Ca-Au compound CaAu₂ [Imma], relaxed using the r2SCAN functional, a the shortest axis and c the longest by LAK → areal ballistic conductance for transport normal to the (001) plane 0.477 ×10¹⁵ S/m², areal ballistic conductance for transport normal to the (100) plane 0.508 ×10¹⁵ S/m², areal ballistic conductance for transport normal to the (010) plane 0.354 ×10¹⁵ S/m², areal ballistic conductance for transport normal to the (110) plane 0.497 ×10¹⁵ S/m², areal ballistic conductance for transport normal to the (101) plane 0.505 ×10¹⁵ S/m², areal ballistic conductance for transport normal to the (011) plane 0.421 ×10¹⁵ S/m²
Rh [Fm3̄m], H atoms randomly occupying interstitial sites, defect-to-lattice-site ratio 2.9:100, frozen ions, orientationally averaged by PBEsol + Kubo-Greenwood (remark: not checked against measurements; the extrapolation to zero broadening is over 20% unsure; unreliable and perhaps mostly an artifact, as the method gives even the perfect crystal a sizable resistivity) → residual resistivity ρ0 0.86 uOhm cm, concentration-normalised residual resistivity of the defects 0.30 μΩ cm per % of sites
AlH(CH₃)Br adspecies on the Al termination of Al₃Ta(110) by detailed balance with unit sticking on optB88-vdW//rev-vdW-DF2 (remark: the same calculation in rev-vdW-DF2 missed its lab check on binding energies) → log₁₀ of the desorption rate coefficient in s⁻¹ at 200 °C -3.2, log₁₀ of the desorption rate coefficient in s⁻¹ at 300 °C 0.4, log₁₀ of the desorption rate coefficient in s⁻¹ at 400 °C 2.9
gaseous ZrCl(OMe)3⁺, doublet, cation of: chlorotrimethoxozirconium by ωB97X-D3(BJ) → Hirshfeld charge on Zr 0.91 e, Hirshfeld charge on Cl -0.16 e, lowest Hirshfeld charge on a single methoxo ligand -0.06 e, highest Hirshfeld charge on a methoxy ligand 0.37 e, Hirshfeld ρs(Zr) 0.01, Hirshfeld ρs(Cl) 0.00
amorphous HfO2 between TiN(001) electrodes with 5.2 more O per nm², Hf atom (bonded to 7 O at 2.07 to 2.36 Å; 2.9 Å from the defect's centre; 2.7 Å into the amorphous HfO2 from the electrode's outer plane) at O on N's site (in the electrode's outer plane) in a stack by r²SCAN ΔSCF (remark: atoms' shifts narrowly missed their lab check; one small model of the interface; the stack has a lower, rebuilt form; the frozen core made Hf's shifts 21% too large in test molecules) → XPS binding-energy shift of Hf 4f from the same atom's defect-free value 0.02 eV
GaN(0001):H, reaction GaCH3(g) + H* → GaH(CH3)* (insertion in a surface bond) at a surface Ga atom, 0.75 ML H coverage, 1.05 nm² surface cell by rev-vdW-DF2//r²SCAN+rVV10 (remark: not checked against measurements) → reactant adsorption energy (negative if bound) -2.09 eV
missing oxygen atom in amorphous Ga-Zn oxide with an Ga-to-Zn atomic ratio of 1:1 by HISS (remark: a learned potential made the glass; not checked against measurements) → standard deviation over samples of the long-range migration barrier from the deepest site, charge +2 0.29 eV
Sb_6 cluster on monolayer WSe₂, lowest-energy isomer identified, without surface reaction by DFT (PBEsol) (remark: the same calculation in r2SCAN+rVV10 missed its lab check) → Eb = [n E_adatom/slab − E_cluster/slab − (n − 1) E_slab]/n 2.41 eV, E_detach (one atom to an isolated adatom) 2.96 eV, per-atom atomization energy of the supported cluster, to free atoms and the bare surface 2.65 eV, E_frag (4 + 2 atoms, fragments adsorbed) 1.47 eV, E_frag (3 + 3 atoms, fragments adsorbed) 2.86 eV
cubic Y₂O₃ [Ia3̄], Mo-for-Y substitution, at the 8a Wyckoff position with 6 O nearest neighbours, average distance 2.28 Å by DD-RSH-CAM → highest stable charge state 3 e
clean RuAl(110) slab, surface Ru atom (bonded to 6 Al and 4 Ru, and to Cl and Al of the adsorbate; 0.1 Å above the adsorbate-free surface's top heavy atom) beside reacted AlCl3 (split into AlCl2 (on Ru) and Cl (on Al and Ru)), at a coverage of 1.00/nm² by PBEsol ΔSCF on r²SCAN+rVV10 geometries (remark: its lab check passed, but had no case like this; other products may be lower) → ΔEB(Ru 3d5/2) relative to the substrate line 0.12 eV
an O vacancy near the interface of amorphous HfO2 on amorphous SiO2, 1.2 Å into the amorphous HfO2 from interface 1, total charge 0, reaction: the O vacancy + H2 → 2 H on its cations by RPBE + transition-state theory with a kT/h prefactor (remark: one path at one site in one model; the H2 is bound to the site; not checked against measurements) → log10 of the ZPE-corrected reverse rate constant in s⁻¹ at 125 °C -8.7, log10 of the ZPE-corrected reverse rate constant in s⁻¹ at 400 °C 0.4
diamond cubic Si [Fd3̄m], C–vacancy pair, charge -1, spin 1/2, about Cs symmetry, nucleus: Si with 4 Si at 2.34 to 2.38 Å, 5.91 Å from the atom with the most spin, mean of 2 alike by DD-PBE0 on HSE06 geometries (remark: the isotropic part lacks core polarization) → Fermi-contact hyperfine coupling a for silicon-29 -15.8 MHz, silicon-29 dipolar hyperfine coupling constant (A∥ − A_iso)/2 -3.47 MHz